Computed values

[PBEsol] hafnium titanium nitride (Hf3TiN4) (Pm-3m): formation energy from the elements = -1.86 eV atom⁻¹
[HSE06@PBE] cadmium arsenide (CdAs) (Pbca), (010) facet, film thickness 11.7 Å: VBM depth below vacuum = 4.94 eV
[PBE] rutile TiO2 (P42/mnm): computed widest DOS gap near the Fermi level EF = 1.873 eV, computed energy gap between occupied and unoccupied states = 1.873 eV [experimental value: band gap 3.0 eV (rutile)]
[r2SCAN] tantalum vanadium selenide (Ta3VSe8) (C2/m), nanosheet, 1 layer thick (remark: doubtful): electron work function = 4.89 eV